Calculated properties

DFT-r2SCAN run on Cu2ZnSiTe2Se2(1 1 -1) slab [C2, No. 5] finished: surface energy σ = 0.36 J m-2
r²SCAN+rVV10 run on Ag2CdGeTe3S [Cm], (010) surface (remark: perhaps lowered by a distortion) finished: surface energy σ = 0.48 J m-2
DFT-r2SCAN run on stannite CuZn2InS4 [I-42m], (102) surface finished: surface energy σ = 0.56 J m-2
r²SCAN+U run on NaNi2IO6(10-14) slab [R3, No. 146] (remark: may be polar) finished: surface energy σ = 1.04 J m-2
DFT-r2SCAN run on Zr5Cu6(1 5 1) slab [Cmmm, No. 65] finished: surface energy σ = 1.73 J m-2
DFT-r2SCAN run on YMgAg [P-62m], (11-21) surface finished: surface energy σ = 1.03 J m-2
DFT-r2SCAN run on Pt2AuPb4(11-20) slab [R-3m, No. 166] finished: surface energy σ = 0.63 J m-2
r²SCAN+rVV10 run on Cu5Si2 [Cmcm], (191) surface finished: surface energy σ = 1.25 J m-2
DFT-r2SCAN run on CuMg2AlSe4(1 2 0) slab [Pmn21, No. 31] finished: surface energy σ = 0.45 J m-2
r²SCAN+rVV10 run on ZnIn3AsSe4(1 0 0) slab [P1, No. 1] finished: surface energy σ = 0.64 J m-2
DFT-r2SCAN run on FeCo8(4 1 1) slab [I4/mmm, No. 139] finished: surface energy σ = 2.63 J m-2
DFT-r2SCAN run on MgGaF5(1 1 -2) slab [C2/c, No. 15] finished: surface energy σ = 0.48 J m-2
DFT-r2SCAN run on CuCdAlTe3 [C222], (001) surface finished: surface energy σ = 0.32 J m-2
DFT-r2SCAN run on Ta2V3Ge(10-12) slab [P63/mmc, No. 194] finished: surface energy σ = 2.79 J m-2
DFT-r2SCAN run on BaLa2O4 [Pnma], (001) surface finished: surface energy σ = 0.66 J m-2
DFT-r2SCAN run on calcium monophosphide (CaP) [P-62m, No. 189], (11-21) facet (remark: may be polar) finished: surface energy σ = 0.97 J m-2
DFT-r2SCAN run on A15 trichromium silicide(1 1 1) slab finished: surface energy σ = 2.45 J m-2
r²SCAN+rVV10 run on In2GeTe4(1 0 0) slab [I-4, No. 82] finished: surface energy σ = 0.29 J m-2
DFT-r2SCAN run on BaSrInSbO6(1 0 0) slab [F-43m, No. 216] (remark: may be polar) finished: surface energy σ = 1.20 J m-2
DFT-r2SCAN run on Sc4PdZn3(1 1 1) slab [P4/mmm, No. 123] finished: surface energy σ = 1.48 J m-2
r²SCAN+rVV10 run on LaHf2F11(0 1 1) slab [Ibam, No. 72] finished: surface energy σ = 0.69 J m-2
DFT-r2SCAN run on Ca2Si2As3P [C2], (210) surface (remark: perhaps lowered by a distortion) finished: surface energy σ = 0.66 J m-2
r²SCAN+rVV10 run on PrNi2Bi2 [P4/nmm], (111) surface, no spin finished: surface energy σ = 0.99 J m-2
DFT-r2SCAN run on chalcopyrite lithium gallium ditelluride(1 0 1) slab finished: surface energy σ = 0.36 J m-2